formula & space group & case & method & remark & result \\
\hline
rhombohedral BaTiO3 & R3m & -3% uniaxial strain along [0001] & rigid-ion Morse (force field) & doubtful & strain-induced change in total energy 11.55 meV/atom; uniaxial tensile stress (negative in compression) -9.658 GPa \\
CaC$_{2}$ & #139 & +2.4% biaxial strain in the (100) plane & optB88-vdW & - & strain-induced change in total energy 9.370 meV/atom; mean in-plane stress σ$_{∥}$ (positive = tensile) 3.847 GPa \\